Simulation summary

At the HSE06 on r2SCAN geometries level, an O atom (bonded to 2 In and 2 Ga; 3.15 Å from the defect) at an O vacancy holding two H (charge +2; as one H on metal and a hydroxyl; the missing O was bonded to 2 Ga and 1 Zn; nearest metals Ga at 1.9 Å, Ga at 1.9 Å, Zn at 2.6 Å, In at 3.6 Å and Ga at 3.8 Å) in amorphous InGaZnO4 of low density (5.24 g/cm³) (remark: such values missed their lab check; a learned potential made the glass) shows an electric quadrupole coupling constant C_Q of the O-17 nucleus of 3.36 MHz.
At the LAK on r2SCAN geometries level, an O atom (bonded to 3 In at 2.05 to 2.08 Å) in amorphous In-Ga oxide (In:Ga = 3:1) (defect-free, quenched sample 3) (remark: such values missed their lab check; a learned potential made the glass) shows an electric quadrupole coupling constant C_Q of the O-17 nucleus of 4.70 MHz.